Computed values

- monoclinic titanium disilicide (space group C2/c, monoclinic): r2SCAN lattice constant a 3.527 Å, lattice constant b 13.51 Å, lattice constant c 3.566 Å